compound; space group; case; theory; remark; highest-frequency Γ mode without LO–TO splitting [cm-1]
CsClF6; R-3m; +2% uniaxial strain along [11-20]; r²SCAN; without LO-TO splitting; 597
orthorhombic TiAuZnSi; Pmmm, #47; -; PET-OMAD-S (machine-learned potential); without LO-TO splitting; 332
RbKO6; C2/m; -; HSE03; without LO-TO splitting; 1409
tetragonal LuTi2InC; P4/mmm, #123; -; SOGGA; without LO-TO splitting; 619